Computed values

[PBEsol on HSE06 geometries] beta-Si3N4 [P63/m], Sn on Si's site, charge -1, spin 1/2, about Cs symmetry, nucleus: N with 2 Si at 1.67 to 1.69 Å and 1 Sn at 2.05 Å, 2.05 Å from the atom with the most spin, mean of 2 alike (remark: this charge is never the stable one): isotropic part of the nitrogen-14 hyperfine tensor = 49.1 MHz, axial part b of the ¹⁴N hyperfine interaction (A∥ = a_iso + 2b) = 5.31 MHz, ¹⁴N NQCC = -1.78 MHz, N↑ − N↓ in the atom's Voronoi cell = 0.121 electrons